Calculated properties

Q: What does hybrid DFT (HSE06) give for substitutional Ag on the Ti site (Ag_{Ti}) in tetragonal STO (charge -1, spin 1, about C1 symmetry, nucleus: Ti with 6 O at 1.84 to 2.06 Å, 3.9 Å from the atom with the most spin, mean of 3 alike) (remark: not checked against measurements; some of the distortion may be the host's own)?
A: The CQ(⁴⁷Ti) is -15.3 MHz and the asymmetry parameter η is 0.26.

Task: estimate the ωB97M-V/C-PCM//B3LYP-D4 result for HCl-mediated Ge–O bond scission in the SiGe model cluster GeH(SiH3)2-OH in water (3 additional explicit water molecules, 1 M preassociated etchant, direct pathway without an adduct, not the lowest pathway found) (remark: this method missed its lab check).
Answer: ΔG‡ at 25 °C (maximum rise in G from the reactants or any prior minimum) 27.6 kJ mol⁻¹

Q: What does LC-ωPBE-D3(BJ)/SMD//B3LYP-D4 with no outer waters give for the aqueous equilibrium [Sn(C3H4N2)(H2O)3]²⁺ + C3H4N2 ⇌ [Sn(C3H4N2)2(H2O)3]²⁺ (ligand, in any protonation state: pyrazole) (remark: the same calculation in ωB97M-V/SMD missed its lab check; the method's mean absolute error on like measurements is 10.4 log units)?
A: The log10 of the association constant at 25 °C is 0.3.

Task: estimate the r²SCAN on HSE06 geometries result for La on Hf's site in HfO2 (space group Pca21) (charge +2, spin 3/2, about C1 symmetry, nucleus: Hf with 7 O at 2.01 to 2.21 Å, 2.19 Å from the atom with the most spin) (remark: a lower, rearranged state exists; the ground state is unsure; the defect's images may have set the spin's place; the electron may be partly the host's own).
Answer: Voronoi atomic spin population ρ -0.021 electrons

Q: What does DD-r²SCAN give for the P–N complex (P_{Ge}–N_{O}) in α-quartz germania (space group P3121, no. 152) (most favourable atomic arrangement for each defect charge) (remark: not checked against measurements)?
A: The algebraically smallest eigenvalue of Pij, the elastic dipole tensor, in the 0 charge state (positive if the crystal expands) is -4.2 eV, the median of the three elastic dipole tensor eigenvalues for the defect with charge 0 (positive when the crystal tends to expand) is -2.1 eV and the P1 in the 0 charge state (elastic dipole principal values ordered P1 ≥ P2 ≥ P3, positive for dilatation of the crystal) is -0.4 eV.

Task: estimate the RPBE//rev-vdW-DF2 result for HfH(cyclo[CCHCHCHCH])Cl adsorbed on Hf/N-terminated HfN(100) (remark: the same calculation in rev-vdW-DF2 missed its lab check).
Answer: formation energy referenced to solid Hf and gas-phase CH4, HCl and H2 2.90 eV

Task: estimate the r²SCAN with a full core hole result for the mean spectrum of 8 random O atoms in amorphous oxide of Ga and Zn in the atomic ratio 5:1 (non-defective cell, melt-quench realization 5, spectrum broadened by 1 eV, photon energies calibrated using the experimental ZnO peak) (remark: such values missed their lab check; a learned potential made the glass).
Answer: onset energy of the oxygen K-edge NEXAFS spectrum at the 0.25 Mb level 532.74 eV, O K-edge XAS intensity-weighted average energy (IWAE, 528–548 eV) 538.84 eV and X-ray energy at which the O K-edge absorption has its only peak 534.6 eV

Q: What does harmonic transition-state theory on r²SCAN+rVV10//rev-vdW-DF2 give for the MoSi2(110) surface step CH3OH(a) → CH3O(a) + H(a) (tetragonal phase, Mo/Si-terminated) (remark: the same calculation in rev-vdW-DF2 missed its lab check on barriers)?
A: The log10(kf/s⁻¹) at 200 °C is 3.5, the log10(kf/s⁻¹) at 300 °C is 5.1, the log10(kf/s⁻¹) at 400 °C is 6.2, the log10 of the reverse rate constant in s⁻¹ at 300 °C, per site at unit coverages is 0.9 and the log10 of the reactive sticking probability at 300 °C is -3.2.

Task: estimate the G0W0@ωB97X-D3(BJ)//ωB97X-D3(BJ) result for gaseous IrCp(CO)(SMe2) (name: carbonyl(cyclopentadienyl)(dimethyl sulfide)iridium) (remark: not checked against measurements).
Answer: ionization energy of occupied level 7, counted from the highest, degenerate levels grouped 10.8 eV, ionization energy of occupied level 8, counted from the highest, degenerate levels grouped 12.5 eV, ionization energy of occupied level 9, counted from the highest, degenerate levels grouped 13.2 eV, ionization energy of occupied level 10, counted from the highest, degenerate levels grouped 13.2 eV, ionization energy of occupied level 11, counted from the highest, degenerate levels grouped 13.9 eV and ionization energy of occupied level 12, counted from the highest, degenerate levels grouped 14.0 eV

Q: What does TASK give for an interstitial H defect in the near-interface region of an amorphous HfO2/monolayer WS2 stack (at a depth of 4.3 Å in amorphous HfO2 from interface 1, bonded to 1 Hf + 1 O for q = +1 and to 2 Hf for q = -1) (remark: one site in one model; one charge is only metastable; the same calculation in HSE06 missed its lab check)?
A: The +1/0 transition energy above the valence-band top of single-layer WS2 is 4.31 eV.

Task: estimate the r²SCAN+rVV10 result for a free-standing (110) film of 6 cation layers cut from rutile (P42/mnm) TiO2 (2×1 cell, bare, doped with 1 Y for Ti and 1 interstitial H per 38 Å² cell, dopants in the middle layers) (remark: not checked against measurements).
Answer: site-averaged yttrium effective coordination number 5.9, average Y bond length 2.177 Å, average net Bader charge per Y atom 2.23 e, shortest Y–H distance 3.98 Å and mean change in the vectors of bonds distant from the dopant sites 0.02 Å

Task: estimate the r²SCAN+rVV10 on rev-vdW-DF2 geometries result for an ordered monolayer of the phosphonic acid C7H9O3P (R-PO(OH)2 → RPO3H* + ½ H2, R = benzyl) on bare Co(0001) (3.17 molecules per nm², 1 per cell) (remark: not checked against measurements).
Answer: ΔE_rxn per molecule (vs uncoated surface + gas, negative if favourable) -2.25 eV and substrate work function before coating 5.14 eV

Q: What does r²SCAN+rVV10 give for HNMe2 adsorbed on bare amorphous Al2O3 (0.90 intact molecules per nm²) (remark: not checked against measurements; one small patch, and a learned potential made the glass)?
A: The E_slab+ads − E_slab − E_ads,free is -1.91 eV.

Q: What does DFT (LDA) give for polar orthorhombic (Pca21) ZrO2 with Sr on 3.12% of the cation sites, compensating vacancies on 1.56% of the O sites and uncompensated vacancies on 3.12% of the O sites (stress-free, one quasi-random Zr31SrO61 cell) (remark: not checked against measurements)?
A: The a-axis length is 5.219 Å, the lattice parameter b is 5.018 Å and the unit-cell dimension along the c axis is 5.040 Å.

Q: What does DFT (r2SCAN) give for Mg on Ga's site near the interface of amorphous Al2O3 on amorphous InGa3Zn2O8 (0.3 Å into the amorphous InGa3Zn2O8 from interface 1, at a site bonded to 4 O, Fermi level at the VBM of amorphous InGa3Zn2O8, against hcp Mg and α-Ga) (remark: one site in one model; not checked against measurements)?
A: The E_form(q = 0) is 0.35 eV and the E_form(q = -1) is 0.65 eV.

Q: What does DFT (r2SCAN) give for a normal As–As bond plus one extra F atom near the interface of Al2O3 with As-terminated GaAs(001) (1.0 Å beneath the top (001) surface of GaAs, As-terminated, in contact with Al2O3, interface 1) (remark: one site in one model; one charge is only metastable; the passivant doesn't stay bonded at the defect; the defect moves or rebonds away from this site; the same calculation in HSE06 missed its lab check)?
A: The +1/0 trap level above the GaAs valence band edge is -0.81 eV.